Simulation summary

LDA+U gives CoO [I-4m2] (+1.2% shear strain between [110] and [001]) a net spin moment of 0.00 μB per atom. DFT-LDA gives monoclinic TaNbTiVO₈ [Cm] a net spin moment of 0.20 μB per atom.